{"compound": "platinum(II) sulfate", "space_group": "#72", "method": "r2SCAN+rVV10 shifted to the HSE06 gap", "threshold energy for direct absorption of 1 per micrometer [eV]": 3.86, "calculated absorption onset energy minus bandgap [eV]": 0.76, "threshold energy for direct absorption of 10 per micrometer [eV]": 6.06, "α_dir(589 nm) [per μm]": 0.00, "ideal PCE at 0.5 μm absorber thickness (direct transitions only) [%]": 0.2}
{"compound": "GaZn3Au8Ca2", "space_group": "#21", "method": "r2SCAN", "formation enthalpy [eV per atom]": -0.48}
{"compound": "BaPt2Au", "space_group": "R-3m", "method": "r2SCAN", "elastic modulus c11 [GPa]": 214, "elastic modulus c12 [GPa]": 79.6, "elastic modulus c13 [GPa]": 14.5, "elastic modulus c33 [GPa]": 114, "elastic modulus c44 [GPa]": 4.8, "elastic modulus c14 [GPa]": 1.7}
{"compound": "U2ScK3O9", "space_group": "#164", "method": "r2SCAN", "uranium 5f occupation number per atom": 2.5, "DOS-weighted average of E − E_VBM over occupied U 5f states [eV]": -1.97, "oxygen 2p occupation number per atom": 4.7, "DOS-weighted average of E − E_VBM over occupied O 2p states [eV]": -1.95}
{"compound": "CuTmGe", "space_group": "#194", "method": "r2SCAN", "thulium 5d occupation number per atom": 2.1, "centroid of the occupied Tm 5d PDOS (E_F = 0) [eV]": -3.06, "copper 3d occupation number per atom": 9.7, "centroid of the occupied Cu 3d PDOS (E_F = 0) [eV]": -3.67, "germanium 4s occupation number per atom": 1.3, "centroid of the occupied Ge 4s PDOS (E_F = 0) [eV]": -9.26}
{"compound": "Pt2NbMg", "space_group": "#123", "method": "r2SCAN", "N(E_F) with SOC [per eV per atom]": 0.34, "cohesion energy calculated with SO coupling [eV per atom]": 5.38}
{"compound": "BiSrO3", "space_group": "#148", "method": "HSE06", "calculated E_g [eV]": 0.00}
{"compound": "Al2Zr3", "space_group": "#136", "method": "r2SCAN", "reflectivity for light of wavelength 450 nm [%]": 45, "reflectivity for light of wavelength 550 nm [%]": 44, "reflectivity for light of wavelength 633 nm [%]": 46, "reflectivity for light of wavelength 650 nm [%]": 48}
{"compound": "IrCo2Pa", "space_group": "#123", "method": "r2SCAN", "electric field gradient V_zz at Co [×10²¹ V/m²]": -2.66, "EFG asymmetry parameter η at the Co site": 0.95, "absolute value of the nuclear quadrupole coupling constant of cobalt [MHz]": 27.0, "highest pure quadrupole resonance frequency of cobalt [MHz]": 5.23}
{"compound": "Zr5LiP6", "space_group": "#12", "method": "r2SCAN", "average interband ε₂ between 800 and 2500 nm": 16}
{"compound": "Sc4O4Se3", "space_group": "#38", "method": "r2SCAN", "a-axis electron effective mass [mₑ]": 0.065, "effective electron mass in the b direction [mₑ]": 2.7, "m_e* along c [mₑ]": 12}
{"compound": "Lu3B5O12", "space_group": "Pmna", "method": "HSE06", "calculated E_g [eV]": 7.17}
{"compound": "Pd8Ni2Mg", "space_group": "#2", "method": "r2SCAN", "average Bader volume of Mg [Å³]": 5.3, "average Bader volume of Ni [Å³]": 11.3, "average Bader volume of Pd [Å³]": 16.4}
{"compound": "C12H25NO13", "space_group": "#1", "method": "r2SCAN+rVV10", "nearest-neighbour H–O distance [Å]": 0.97, "nearest-neighbour H–N distance [Å]": 1.02, "nearest-neighbour C–H distance [Å]": 1.09, "nearest-neighbour C–O distance [Å]": 1.24}
{"compound": "potassium diiodoaurate(I)", "space_group": "#166", "method": "r2SCAN+rVV10", "electron effective mass [mₑ]": 0.49}
{"compound": "Li2N2H12B2", "space_group": "#19", "method": "r2SCAN+rVV10", "formation energy relative to the convex hull [meV atom⁻¹]": 121, "cohesive energy (E_coh) [eV per atom]": 3.28, "crystallographic density D_x [g/cc]": 0.88}
{"compound": "Sn6Ir4Mg", "space_group": "#121", "method": "r2SCAN", "optical dielectric constant (real part, 633 nm)": 14, "ε_2 at 633 nm": 11}
{"compound": "hafnium metal", "space_group": "#63", "method": "r2SCAN", "D(E_F) [per eV per atom]": 0.94}
{"compound": "TaFe2Te3", "space_group": "#11", "method": "r2SCAN+rVV10", "elastic modulus c46 [GPa]": 14.5}
{"compound": "LaCeF6", "space_group": "Amm2", "method": "r2SCAN+U", "electron effective mass m_n* (density of states) [mₑ]": 23, "N_c at 300 K [cm⁻³]": 2.8e+21, "spacing of the two lowest conduction bands in the spin channel of the CBM [eV]": 0.02, "energy distance to the bottom of the conduction band of opposite spin [eV]": 0.87, "hole DOS effective mass [mₑ]": 27, "effective valence band density of states (300 K) [cm⁻³]": 3.6e+21}
{"compound": "C12H16BN6NaS3", "space_group": "#2", "method": "r2SCAN+rVV10", "elastic modulus c24 [GPa]": 0.3, "elastic modulus c25 [GPa]": 0.3, "elastic modulus c26 [GPa]": -7.7, "elastic modulus c34 [GPa]": 2.1, "elastic modulus c35 [GPa]": 2.9, "elastic modulus c36 [GPa]": 0.0}
{"compound": "EuCm(PO4)2", "space_group": "I-4m2", "method": "r2SCAN", "formation energy relative to the convex hull [meV atom⁻¹]": 7, "cohesive energy (E_coh) [eV per atom]": 6.01, "crystallographic density D_x [g/cc]": 6.37, "total magnetization [μB per formula unit]": 6.99, "formation energy E_f calculated with spin–orbit coupling (SOC) [eV per atom]": -3.058}
{"compound": "AlIrSc2", "space_group": "#123", "method": "r2SCAN", "ħω_p [eV]": 4.47, "rms electron group velocity at E_F [×10⁵ m/s]": 5.21, "λ × ρ_0 [×10⁻¹⁶ Ω m²]": 14.0, "minimum plasma frequency [eV]": 3.71, "largest principal value of ω_p [eV]": 4.80, "resistivity × MFP along the best axis [×10⁻¹⁶ Ω m²]": 12.1}
{"compound": "Zn12CuPd3", "space_group": "#123", "method": "r2SCAN", "unscreened plasma energy of the conduction electrons [eV]": 8.10, "minimum unscreened plasma energy over polarizations [eV]": 7.71, "energy of the lowest plasmon mode [eV]": 13.46, "plasmonic quality factor −ε_1/ε_2 at 633 nm": 0.91, "solar-weighted absorptance of an optically thick sample [%]": 21, "visible transmittance T_vis at a film thickness of 10 nm [%]": 30}